DFT results

DFT-PBEsol gives Ag2UF6 [P-62m] a volume per atom of 13.7 Å3/atom.
WC predicts that RuAuF6 [R-3m] (remark: doubtful: it includes the strain energy of another functional's geometry) has a formation energy of -1.35 eV atom⁻¹.
PBEsol+DMFT predicts that Mo3Co3Cu [R3m] (under 8 GPa pressure) has a largest paramagnetic-state d-shell local moment at long times of 0.388 Bohr magnetons, a largest instantaneous d-shell moment m_inst of 1.748 Bohr magnetons and a m*/m_band of 1.510.
DFT-HSE06 gives TlMnOSe [P4/nmm] a computed bandgap energy of 0.00 eV.
DFT-HSE06 predicts that nickel(III) sulfide (Ni2S3) [R-3] (lattice fixed to that of Ni2Se3) has a density of states within about 0.2 eV of the Fermi energy of 0.470 states/eV per atom.
DFT-PBEsol gives Nb3VSi2Sn2 [P-6m2] a formation energy of -0.22 eV atom⁻¹.
SCC-DFTB+LJ (tight binding) gives C10H18 [P21/c] (at 2 GPa) a conduction-band effective mass of 1.81 m₀.
MACE-MPA-0 (machine-learned potential) gives ordered Sn0.625Ge0.375O [P4mm] (P4mm ordering, 17% unlike pairs) (remark: doubtful: it includes the strain energy of another functional's geometry) a relative energy taking the P4mm atomic ordering with 50% unlike-species pairs as zero of -1.675 meV per atom.
r²SCAN-L gives WCo2Pt [P4/mmm] a computed bandgap energy of 0.00 eV.
WC gives Mg4PdAg2 [R-3m] a density of states within about 0.2 eV of the Fermi energy of 0.358 states/eV per atom.
DFT-PBEsol predicts that HgSnSTe [P2/m] has a volume per atom of 25.3 Å3/atom.
AM05 gives IrRh2Pt12 [I4/m] (under 5 GPa pressure) an optical reflectivity at a wavelength of 589 nm of 78.27 %, an optical constant n at 589 nm of 2.060, an Im(ñ) at 589 nm of 5.344, an optical constant n at 193 nm of 1.218 and an Im(ñ) at 193 nm of 1.319.